DFT results

## InN (indium mononitride) (#186), 90° Shockley partial dislocation on the basal plane, Burgers vector 1/3⟨1-100⟩, line along ⟨11-20⟩, glide plane (0001), lowest core structure found, dipole array with cores 12 Å apart
DFT-r2SCAN results
remark: not checked against measurements; the cell has little or no gap, so it may not be converged; a split core, whose energy depends on the cell; depends a little on where the elastic correction puts the line
dislocation core energy per unit length (core radius r_c = b), average of the In and N cores: 0.412 eV/Å